{"compound": "gaseous Sn(OEt)4", "system": "name: tetraethoxotin", "method": "ωB97X-D3(BJ)", "Hirshfeld charge on the Sn atom [e]": 0.74, "Hirshfeld charge on each ethoxo ligand [e]": -0.18}
{"compound": "gaseous Sn(MeCp)2⁺", "system": "doublet, rearranged, cation of: bis(methylcyclopentadienyl)tin", "method": "ωB97X-D3(BJ)", "Hirshfeld charge on the Sn atom [e]": 0.49, "Hirshfeld spin population on the Sn atom": 0.03}